Calculated properties

compound; system; theory; remark; s-channel spin population in the atom's projector augmented-wave sphere [electrons]; p-projected spin density integrated over the atomic PAW sphere [electrons]
amorphous In-Ga-Zn-O (In:Ga:Zn = 3:2:1); "O atom (neighbours Ga at 1.87 Å (which has 3 O), In at 2.14 Å (5 O), In at 2.28 Å (6 O), In at 2.49 Å (5 O); 2.58 Å from the defect) at an O vacancy with one H 3.4 Å away (charge 0; as H on metal; the missing O was bonded to 2 In and 2 Ga; the metals nearest to the vacant site are Ga at 1.9 Å, In at 2.0 Å, Zn at 2.2 Å, Ga at 2.9 Å and Zn at 3.7 Å)"; DFT-r2SCAN; "a learned potential made the glass; this form is never the stable one in HSE06"; 0.008; 0.124